Computed values

Ga1 O3 Si1 in No. 15 was studied in r²SCAN, where its mean atomic volume equals 11.2 Å³ per atom. La1 Sc2 Se4 in No. 63 was studied in r²SCAN, where its bulk modulus B equals 71 GPa.